Al3P2Sb in P3m1, #156, [11-20] axis strained uniaxially by -2.4% / r2SCAN meta-GGA / lowest optical phonon at the zone centre (negative if imaginary) 64.50 cm⁻¹ / mean lattice thermal conductivity at 300 K 34.29 W/(m K) / lattice thermal conductivity across the c axis at 300 K 41.98 W/(m K) / lattice thermal conductivity along the c axis at 300 K 18.90 W/(m K) / mean lattice thermal conductivity at 300 K with a single isotope of each element 34.77 W/(m K)
intermetallic Cd2Cu in I4/mmm, #139 / DFT (PBEsol) / calculated band gap 0.0 eV
Mg4ZnS5 (magnesium zinc sulfide) in I4/m, #87 / r2SCAN meta-GGA (remark: without LO-TO splitting) / highest zone-center phonon frequency 299 cm⁻¹
VTaGe2Si2 in Amm2, #38 / AM05 (remark: doubtful: it includes the strain energy of another functional's geometry) / formation energy -0.4 eV per atom
Sc3In3GaN7 in R3m, +1% biaxial strain in the (0001) plane, other dimensions held / r2SCAN meta-GGA / static dielectric constant 69
Mg5ZnTe3Se3 in R3 / r2SCAN meta-GGA / mean electron effective mass 0.21 electron masses
Zr3HfSeTe7 in Pm, #6 / HSE06+D3(BJ) / calculated band gap 0.0 eV
Ga4InP4Sb in R3m, #160 / PET-MAD-S 1.6 (machine-learned potential) / volume 23 Å³ per atom
Al2ZrSr2BaO9 in P-3m1, #164, under biaxial strain of +1% in the (0001) plane / HSE06 hybrid DFT / density of states within about 0.4 eV of the Fermi level 0.457 states/eV per atom / energy relative to the unstrained cell 2.443 meV/atom / mean in-plane stress, positive in tension 3.032 GPa
intermetallic RuCu2Al in F-43m, #216 / r2SCAN meta-GGA (remark: without LO-TO splitting) / highest zone-center phonon frequency 315 cm⁻¹
YAu5 in P4/mmm / DFT (PBEsol) / resistivity at 300 K 13 μΩ cm
Be4CdS5 (beryllium cadmium sulfide) in I-4m2, #119 / r2SCAN meta-GGA / density 3.143 g/cm³ / mean distance to the nearest neighbour 2.164 Å / lattice constant a 3.539 Å / lattice constant c 26.04 Å / mean distance from the Be site to its 4 nearest neighbours 2.130 Å